Computed values

Formula & Symmetry & Functional & Result \\
\hline
NaHBrCl & Cm, #8 & r²SCAN+rVV10 shifted to the HSE06 gap & direct-transition absorption onset at α = 1 × 10⁴ cm⁻¹ 5.91 eV; calculated absorption onset relative to the band gap 0.09 eV; direct-transition absorption onset at α = 10 × 10⁴ cm⁻¹ 6.56 eV; α$_{direct}$ at λ = 589 nm 0.00 per μm; ideal solar cell efficiency for a 0.5 μm thick absorber with direct absorption only 0.0 % \\
Mg$_3$In$_2$Sn$_3$ & C2, #5 & r2SCAN & ρλ figure of merit along the worst transport axis 19.0 ×10⁻¹⁶ Ω m² \\
KNaTlF$_5$ & C2/c, #15 & r2SCAN & m$_h$* (∥ a) 3.9 mₑ; hole effective mass along b 7.8 mₑ \\
Rh$_4$PtZn$_2$Sn & P4/mmm, #123 & r2SCAN & calculated band gap in the presence of spin-orbit coupling 0.00 eV \\
Cr2RhIr5 & Amm2 & r2SCAN & formation energy -0.20 eV atom⁻¹ \\
RhPtSn2 & Pmc21 & r2SCAN & average Rh Bader charge -0.68 e; average Pt Bader charge -0.90 e; average Sn Bader charge 0.79 e \\
perovskite SrHfS$_3$ & - & r2SCAN & volume 22.8 A^3/atom \\
HfVAu$_4$ & P4/mmm, #123 & r2SCAN & Hf 5d orbital occupancy per atom 3.2; band center ε_5d − E$_F$ of occupied Hf states -3.61 eV; V 3d orbital occupancy per atom 3.8; band center ε_3d − E$_F$ of occupied V states -1.66 eV; Au 5d orbital occupancy per atom 9.6; band center ε_5d − E$_F$ of occupied Au states -5.40 eV \\